Simulation summary

Ni(CH3N(CH2)CH2CH(CH3)O) adsorbed on Ni-terminated δ-Ni2Si(100) (axes b < a < c) / rev-vdW-DF2 / net Bader charge on the adsorbate -0.61 e / work function change on adsorption (one adsorbate per 1.05 nm²) -1.51 eV / highest harmonic wavenumber of the adsorbate 3105 cm-1
Ru(CH2C(CH)CH2) on the Ru(0001) surface / rev-vdW-DF2 / net Bader charge on the adsorbate -0.42 e / work function change on adsorption (one adsorbate per 1.02 nm²) -0.78 eV / highest harmonic wavenumber of the adsorbate 3059 cm-1
Al(acac)(CH3)(ads) on Mo(110), acac: acetylacetonate / rev-vdW-DF2 / net Bader charge on the adsorbate -0.87 e / work function change on adsorption (one adsorbate per 1.12 nm²) -0.83 eV / highest harmonic wavenumber of the adsorbate 3070 cm-1
CHCHCHCHCH on I-precovered Rh(111) (3.0 I/nm²), cell cross-section 1.01 nm^2 / rev-vdW-DF2 / net Bader charge on the adsorbate -0.44 e / work function change on adsorption -0.33 eV / highest harmonic wavenumber of the adsorbate 3050 cm-1
SiHCl3 adsorbed on α-cristobalite SiO2(101) with 4.9 Si-CH3 per nm², coverage 0.61 per nm², intact / r2SCAN+rVV10 / net Bader charge on the adsorbate 0.00 e / vacuum level shift on adsorption 0.20 eV
EtSH adsorbed on hydroxylated monoclinic ZrO2(-111), with 4.5 bridging OH per nm², adsorbed as the whole molecule, 0.75 per square nanometre / r2SCAN+rVV10 (remark: at best metastable, as a reacted form is lower in r2SCAN+rVV10) / net Bader charge on the adsorbate 0.03 e / vacuum level shift on adsorption -0.25 eV
Ta(CH3)4Cl on Al-terminated Al3Ta(110) / rev-vdW-DF2 / net Bader charge on the adsorbate -1.97 e / work function change on adsorption (one adsorbate per 1.4 nm²) -0.29 eV / highest harmonic wavenumber of the adsorbate 3009 cm-1
CNH on the Si-terminated C49-TiSi2(021) surface (a < c < b) / rev-vdW-DF2 / net Bader charge on the adsorbate -1.85 e / work function change on adsorption (one adsorbate per 1.36 nm²) -0.27 eV / highest harmonic wavenumber of the adsorbate 3370 cm-1
MeSH adsorbed on amorphous Si3N4 with 4.3 NH2 and 4.3 NH per nm², adsorbed as the whole molecule, 0.86 per square nanometre / r2SCAN+rVV10 (remark: one small patch, and a learned potential made the glass; the surface is metastable, as it has a lower form) / net Bader charge on the adsorbate -0.04 e / vacuum level shift on adsorption 0.19 eV
Ti(HN(CH3)2)(NH2)Cp adsorbed on N/Ti-terminated TiN(100) / rev-vdW-DF2 / net Bader charge on the adsorbate 0.26 e / work function change on adsorption (one adsorbate per 1.34 nm²) -0.50 eV / highest harmonic wavenumber of the adsorbate 3441 cm-1
SiMe3(NMe2) adsorbed on fluorinated bixbyite Y2O3(111), with 3.1 bridging F per nm², adsorbed as the whole molecule, 0.52 per square nanometre / r2SCAN+rVV10 / net Bader charge on the adsorbate 0.00 e / vacuum level shift on adsorption -0.37 eV
AlMe2Cl adsorbed on Si(111), with one CH3 on each top Si atom, adsorbed as the whole molecule, 0.87 per square nanometre / r2SCAN+rVV10 / net Bader charge on the adsorbate -0.01 e / vacuum level shift on adsorption 0.35 eV
MoH2Cp2 adsorbed on Si-terminated tetragonal MoSi2(112) precovered with 15.7 Si per nm², cell cross-section 1.65 nm^2 / rev-vdW-DF2 (remark: the surface itself rearranges; the layer rearranges into a lower form than its reference; an adsorbed state may be short-lived; the search may have missed a lower arrangement of the layer; the layer is metastable) / net Bader charge on the adsorbate 0.48 e / work function change on adsorption -1.73 eV / highest harmonic wavenumber of the adsorbate 3156 cm-1
CF4 adsorbed on freestanding monolayer h-BN, adsorbed as the whole molecule, 0.74 per square nanometre / r2SCAN+rVV10 / net Bader charge on the adsorbate -0.02 e / vacuum level shift on adsorption -0.02 eV
W(CO)6 over Ir(111) partly covered by a (2×2) O adlayer of one-quarter monolayer in fcc threefold hollows, adsorbed as the whole molecule, 0.98 per square nanometre / r2SCAN+rVV10 (remark: at best metastable, as a reacted form is lower in r2SCAN+rVV10) / net Bader charge on the adsorbate -0.02 e / work function change on adsorption -0.50 eV
Ti(CH3C(CH2)CH3)Cl3 adsorbed on Al-terminated γ-TiAl(110) / rev-vdW-DF2 (remark: some starts fell apart, so it may be short-lived) / net Bader charge on the adsorbate -2.37 e / work function change on adsorption (one adsorbate per 1.37 nm²) 0.24 eV / highest harmonic wavenumber of the adsorbate 3003 cm-1
MoO2Cl2 on clean InP(110), adsorbed as the whole molecule, 0.68 per square nanometre / r2SCAN+rVV10 / net Bader charge on the adsorbate -0.54 e / vacuum level shift on adsorption 0.43 eV
HfF4 on (2×1) Si0.5Ge0.5(100) with the dimer dangling bonds saturated by hydrogen, one H per dimer atom, adsorbed as the whole molecule, 0.82 per square nanometre / r2SCAN+rVV10 (remark: one random arrangement of the alloy) / net Bader charge on the adsorbate -0.10 e / vacuum level shift on adsorption 0.47 eV
Zr(NMe2)4 adsorbed on fluorinated β-Ga2O3(010), with 2.9 terminal F and 8.7 bridging F per nm², adsorbed as the whole molecule, 0.73 per square nanometre / r2SCAN+rVV10 (remark: the surface is metastable, as it has a lower form; a bond of the surface opens) / net Bader charge on the adsorbate 0.50 e / vacuum level shift on adsorption -1.82 eV
HCO on Si-terminated NiSi2(111) / rev-vdW-DF2 / net Bader charge on the adsorbate -1.49 e / work function change on adsorption (one adsorbate per 1.15 nm²) 0.10 eV / highest harmonic wavenumber of the adsorbate 2952 cm-1
Ti(NMe2)4 adsorbed on a free monolayer of MoS2, with one top S in 16 missing, adsorbed as the whole molecule, 0.72 per square nanometre / r2SCAN+rVV10 (remark: the gap nearly closes, so it's sensitive to the cell and method) / net Bader charge on the adsorbate 0.07 e / vacuum level shift on adsorption -0.38 eV
CF2/hydroxylated m-HfO2(-111), OH density 2.3 nm⁻² terminal and 2.3 nm⁻² bridging, adsorbed as the whole molecule, 0.76 per square nanometre / r2SCAN+rVV10 (remark: at best metastable, as a reacted form is lower in r2SCAN+rVV10; a bond of the surface opens) / net Bader charge on the adsorbate -0.10 e / vacuum level shift on adsorption 0.35 eV
CoH(PF3)2 on Si-terminated CoSi2(111) / rev-vdW-DF2 / net Bader charge on the adsorbate -0.27 e / work function change on adsorption (one adsorbate per 1.12 nm²) 0.03 eV / highest harmonic wavenumber of the adsorbate 1149 cm-1
CH3CH(CH2)CH3* on Al/Co-terminated CoAl(110) / rev-vdW-DF2 / net Bader charge on the adsorbate -0.59 e / work function change on adsorption (one adsorbate per 0.91 nm²) -0.65 eV / highest harmonic wavenumber of the adsorbate 3007 cm-1